Compound	Space group	System	Theory	Remark	Result
trigonal ScNi6Si6	P-31m	-	DFT (r2SCAN)	-	electronic density of states near the Fermi level (within about 0.4 eV) 0.497 states/eV per atom
monoclinic Sr2Ag2ZrS5	C2/m	neutral Ag vacancy, supercell of 30 atoms	hybrid DFT (HSE06)	-	calculated largest energy gap near the Fermi level 1.130 eV; calculated HOMO-LUMO energy gap ΔE_HL 0.000 eV
tetragonal InGa2Sn	P4/nmm	neutral Ga vacancy (8-fold site), 32-atom cell, μ_i = μ_i(pure element)	DFT (r2SCAN)	-	E_form -0.01 eV
rhombohedral Ru2PtNiAl4	R-3m	-	DFT (r2SCAN)	-	heat of formation -0.85 eV per atom
monoclinic Y2OBr2	C2/m	nanosheet, 1-layer	HISS+SOC	-	calculated E_g (direct) 0.671 eV
rhombohedral Ga4AlP3As2	R3m	Si-for-Ga substitution (site 1 of 4), site fraction 1/16	hybrid DFT (HSE06)	doubtful: it includes the strain energy of another functional's geometry	substitution energy 1.79 eV
In3B3P5As	P3m1	Ge substituting for In (site 2 of 3), 1 in 9	DFT (r2SCAN)	-	a 3.659 angstrom; unit-cell parameter c 19.01 angstrom; average distance from the dopant site to its 4 nearest neighbors 2.341 angstrom; ΔV_atom/V_atom -1.291 %
copper metagermanate	-	neutral O vacancy (site 2 of 3) in a sheet, supercell of 30 atoms	r2SCAN+rVV10	not the ground state	net spin magnetic moment per cell 6 μB; maximum local spin moment 0.688 μB
(0 0 1) tetragonal Tl2HgSiTe4 surface	I-42m	d_slab = 14.0 Å	HISS	-	calculated energy band gap 0.00 eV
tetragonal YSi3	I4/mmm	-	r2SCAN-L	-	electronic density of states near the Fermi level (within about 0.4 eV) 0.371 states/eV per atom
ScHf2NiCu2Al3	Amm2	(010) surface, 11.1 Å film	DFT (r2SCAN)	-	workfunction 3.57 eV
Sc2ZrN3	P-3m1	Pb substituting for Zr, 1 in 4	N12-SX	-	electronic density of states near the Fermi level (within about 0.4 eV) 0.123 states/eV per atom
monoclinic InGa4NAs4	Cm	neutral In antisite on the Ga site (site 1 of 4), 30-atom cell, μ_i = μ_i(pure element)	DFT (r2SCAN)	-	E_form 0.49 eV
(0 1 0) monoclinic W4B3 surface	C2/m	d_slab = 7.7 Å	WC	-	electronic density of states near the Fermi level (within about 0.2 eV) 0.575 states/eV per atom
tetragonal W5GeSi9	I4mm	-	DFT-PBEsol	-	electronic density of states near the Fermi level (within about 0.4 eV) 0.143 states/eV per atom; modulus of rigidity (Hill average) 195.1 GPa; VRH Young's modulus 455.4 GPa; C11 435.1 GPa; C12 124.3 GPa; C13 99.71 GPa
(1 0 0) orthorhombic Sc2NiIn2Sn4 surface	Cmmm	d_slab = 8.5 Å	N12	doubtful: it includes the strain energy of another functional's geometry	surface energy 1.00 J/m2
hexagonal Hf3Zr3CoSb2	P-62m	Sc-for-Hf substitution, 11.1% Sc-doped	SCAN+rVV10	-	electronic density of states near the Fermi level (within about 0.4 eV) 0.826 states/eV per atom
CaF2-type platinum dialuminide	-	Zn-for-Al substitution, site fraction 1/16	DFT (r2SCAN)	-	electronic density of states near the Fermi level (within about 0.4 eV) 0.374 states/eV per atom
rhombohedral Ta3C2	R-3m	-	PET-OMat-S (machine-learned potential)	-	heat of formation -0.67 eV per atom
δ-AuSn	P63/mmc	Ta substituting for Sn, 1 in 16	DFT-PBEsol	-	electronic density of states near the Fermi level (within about 0.4 eV) 0.429 states/eV per atom
monoclinic TaGaOCl4	C2	-	TM	-	electron band mass 1.11 mₑ
(1 0 0) monoclinic PtPdZn4 surface	C2/m	d_slab = 12.2 Å	DFT-PBEsol	-	surface energy 1.11 J/m2
tetragonal Hf2TaRu	P4/mmm	-	DFT-PBEsol	-	electronic density of states near the Fermi level (within about 0.2 eV) 0.871 states/eV per atom; average Fermi velocity 4.555 10⁵ m/s; modulus of rigidity (Hill average) 78.48 GPa; VRH Young's modulus 204.7 GPa; C11 303.4 GPa; C12 112.8 GPa
Y2OS2	P21/c	(001) surface, 6.7 Å film	DFT (LDA)	-	EA 3.85 eV
NiCuSb2	P-3m1	(10-10) surface, 7.0 Å film	DFT (LDA)	-	workfunction 4.89 eV
(10-10) rhombohedral CaLa2ZrO6 surface	R-3	d_slab = 3.4 Å	hybrid DFT (HSE06)	-	calculated E_g (direct) 4.257 eV
monoclinic YSc3Al2N6	P2/m	neutral Sc vacancy (site 2 of 2), supercell of 24 atoms	DFT (r2SCAN)	doubtful: the moment doesn't fit the electron count, so bands are partly filled on this k-mesh	net spin magnetic moment per cell 1.819 μB; maximum local spin moment 0.226 μB
orthorhombic Y3GaS6	Cmc21	Ge-for-Ga substitution, site fraction 1/4	hybrid DFT (HSE06)	-	a 10.66 angstrom; lattice constant b 13.28 angstrom; unit-cell parameter c 6.485 angstrom; average distance from the dopant site to its 4 nearest neighbors 2.373 angstrom; ΔV_atom/V_atom 0.463 %
KO	Cmce	(110) surface, 4.8 Å film	DFT (LDA)	doubtful: it includes the strain energy of another functional's geometry	surface energy 0.44 J/m2
orthorhombic Pb3SnS4	Amm2	Br-for-S substitution (next to 3 Pb and 2 Sn), site fraction 1/12	DFT (LDA)	doubtful: it includes the strain energy of another functional's geometry	substitution energy -0.14 eV
(11-20) rhombohedral Ti2RhC surface	R-3m	d_slab = 8.9 Å	DFT (r2SCAN)	-	surface energy 2.45 J/m2
In7GaP6As2	Pm	neutral In-on-As antisite (next to 4 In), 32-atom cell, from the pure elements	DFT (r2SCAN)	doubtful	E_form 2.35 eV